DFT results

We ran GGA-PBEsol on the band of the Si-O stretch of O bonded to Hf and Si (mixed with the symmetric Hf-O stretch of O bonded to Hf and Si; motion of the slab's own bonds; the higher in wavenumber of 2 such; one mode per cell) at the reacting site before the step (O)2HfCl2* + H2O → (O)2HfCl(OH)* + HCl (earlier: HfCl4 binds at O-H and loses Cl as HCl, then the grafted group loses Cl as HCl to another O-H) on amorphous SiO2 with 4.1 OH per nm² (1.5 nm² cell) (remark: one small patch, and a learned potential made the glass) and found that its d_avg of the bonds involved in the stretching mode is 1.610 Å.

When the band of the N-H stretch of hydrogen-bonded NH2 bonded to Si (the lower in wavenumber of 2 such; one mode per cell) at the reacting site before the step N-Hf(NH2)(NMe2)2* + NH3 → N-Hf(NH2)2(NMe2)* + HNMe2 (earlier: Hf(NMe2)4 binds at N-H and loses NMe2 as HNMe2, then NH3 replaces the grafted group's NMe2 with NH2, releasing HNMe2) on β-Si3N4(0001) surface terminated with 6.0 NH2 and 6.0 NH per nm² (slab model with a cell area of 1.5 nm²) is calculated with rev-vdW-DF2, the d_avg of the bonds involved in the stretching mode is 1.035 Å.

We ran GGA-PBEsol on the band of the antisymmetric Mo-Cl stretch of Cl bonded to Mo and W (one mode per cell) at the reacting site after the step MoCl5 → MoCl4* + Cl* on clean W(110) (slab model with a cell area of 1.1 nm²) (remark: the product may have lower forms) and found that its d_avg of the bonds involved in the stretching mode is 2.413 Å.

When the band of the Hf-Cl stretch of Cl bonded to Hf (the lower in wavenumber of 2 such; one mode per cell) at the reacting site after the step N-H* + HfCl4 → N-HfCl3* + HCl on aminated monoclinic HfO2(001) with 3.8 bridging NH2 and 3.8 bridging OH per square nanometre (slab model with a cell area of 1.1 nm²) is calculated with GGA-PBEsol (remark: the product may have lower forms), the d_avg of the bonds involved in the stretching mode is 2.393 Å.

We ran GGA-PBEsol on the band of the Hf-O stretch of OH bonded to Hf (one mode per cell) at the reacting site after the step O-H* + O-Hf(OH)3* → (O)2Hf(OH)2* + H2O (earlier: HfCl4 binds at O-H and loses Cl as HCl, then H2O replaces the grafted group's Cl with OH, releasing HCl (three times)) on hydroxylated α-Al2O3(0001), with 15.3 bridging OH per nm² (1.4 nm² cell) (remark: the product may have lower forms) and found that its d_avg of the bonds involved in the stretching mode is 1.964 Å.

When the band of the Ge-H stretch of GeH bonded to three Ge (2 modes per cell) beside the reacting site before the step Si2H6(g) → Si2H5* + H* (at two bonded surface atoms (bare Ge and bare Ge)) on Ge(110) with adsorbed H covering the rest of the surface (slab model with a cell area of 1.4 nm²) is calculated with rev-vdW-DF2, the d_avg of the bonds involved in the stretching mode is 1.563 Å.

We ran rev-vdW-DF2 on the band of the antisymmetric Mo-O stretch of O bonded to C and three Mo (one mode per cell) at the reacting site before the step OMe* → H2C=O* + H* (earlier: OMe is adsorbed alone) on bare Mo(110) (1.1 nm² cell) and found that its d_avg of the bonds involved in the stretching mode is 2.218 Å.

When the band of the Mg-N stretch of N bonded to two C and Mg (mixed with the skeletal bend at N bonded to two C and Mg; motion of the slab's own bonds; one mode per cell) at the reacting site after the step SiMe3(NMe2) → SiMe3* + NMe2* on bare MgO(100) (slab model with a cell area of 1.4 nm²) is calculated with HSE06-D3(BJ) (remark: the product may have lower forms), the d_avg of the bonds involved in the stretching mode is 2.076 Å.

When the band of the P-P stretch of PH2 bonded to P (one mode per cell) at the reacting site after the step PH3(g) + H* → PH2* + H2(g) (at a surface P atom; with one H on each dimer) on H-covered In0.5Ga0.5P(001)-2×2 (1.3 nm² cell) is calculated with rev-vdW-DF2 (remark: the product may have lower forms), the d_avg of the bonds involved in the stretching mode is 2.206 Å.

We ran r²SCAN+rVV10 on the band of the symmetric C-H stretch of CH3 bonded to N (6 modes per cell) at the reacting site after the step O-H* + Hf(NMe2)4 → O-Hf(NMe2)3* + HNMe2 on Si0.5Ge0.5(100), dimers OH-terminated on Si and H-terminated on Ge, alternating sides along the row (slab model with a cell area of 1.2 nm²) (remark: one random arrangement of the alloy; the product may have lower forms) and found that its d_avg of the bonds involved in the stretching mode is 1.102 Å and its Cartesian interatomic force constant along the bond is 27.1 eV/Å².

When the band of the symmetric N-H stretch of hydrogen-bonded NH2 bonded to Al (one mode per cell) at the reacting site before the step N-H* + N-Hf(NH2)3* → (N)2Hf(NH2)2* + NH3 (earlier: HfCl4 binds at N-H and loses Cl as HCl, then NH3 replaces the grafted group's Cl with NH2, releasing HCl (three times)) on saturated AlN(10-10) with one Al–NH2 bond per topmost Al and one N–H bond per topmost N (slab model with a cell area of 0.9 nm²) is calculated with r²SCAN+rVV10, the d_avg of the bonds involved in the stretching mode is 1.018 Å, the Cartesian interatomic force constant along the bond is 39.0 eV/Å² and the H-bond contact distance between H and N is 2.18 Å.